formula; theory; minimum interfacial distance [angstrom]
Li2Se(111)/Si(111) stack; r2SCAN+rVV10; 2.44